O6Sr2TiZr (space group I4/m, #87), neutral zirconium vacancy, 40-atom simulation cell, with respect to the elemental phases | r2SCAN+D3(BJ)-ATM (remark: doubtful: it includes the strain energy of another functional's geometry) | E_f: 16.77 eV
CoSbS (space group P213), neutral S-on-Sb antisite, 24-atom cell, from the pure elements | r2SCAN | E_f: 0.53 eV
GeMoSi7W3 (space group I4mm, #107), neutral silicon vacancy (next to 1 Ge, 4 Si and 5 W), 24-atom simulation cell, with respect to the elemental phases | r2SCAN (remark: doubtful: it includes the strain energy of another functional's geometry) | E_f: 2.75 eV
B20 MnSi (space group P213), neutral Mn vacancy, 32-atom cell, Mn-rich | PBEsol | E_f: 1.87 eV
TiNb2AlC2 (space group P3m1), neutral Al-on-Ti antisite (6-fold site), 48-atom cell, from the pure elements | PET-MAD-S 1.6 (machine-learned potential) | E_f: 2.96 eV
InGaAlP3 (space group Imm2), neutral In-on-Ga antisite, 30-atom cell, from the pure elements | PET-OMAD-S+D3(BJ) (machine-learned potential) | E_f: 0.43 eV
CaO4Se (space group I4_1/a, #88), neutral calcium vacancy, 24-atom simulation cell, with respect to the elemental phases | r2SCAN | E_f: 12.11 eV
Co2GeNi2Si7 (space group Fmm2, #42), neutral interstitial boron atom, 24-atom simulation cell, with respect to the elemental phases | SevenNet-0 (machine-learned potential) | E_f: 1.60 eV
Ge2Si (space group P3m1, #156), neutral germanium vacancy (site 7 of 8), 36-site supercell, μ_Si at the Si-rich limit | PBEsol (remark: doubtful: it includes the strain energy of another functional's geometry) | E_f: 3.19 eV
CoNi3Si8 (space group Pmmm), neutral Co-on-Si antisite (next to 4 Ni), 24-atom cell, from the pure elements | PBE (remark: doubtful: it includes the strain energy of another functional's geometry) | E_f: 0.58 eV
ordered AlAs0.875Sb0.125 (space group Pm, #6), neutral aluminum-on-arsenic antisite (site 6 of 7), 32-atom simulation cell, with respect to the elemental phases | LDA (remark: doubtful: it includes the strain energy of another functional's geometry) | E_f: 3.50 eV
PdPtSe4 (space group P2_1/c, #14), neutral palladium-on-platinum antisite, 24-atom simulation cell, with respect to the elemental phases | PBE (remark: doubtful: it includes the strain energy of another functional's geometry) | E_f: 0.01 eV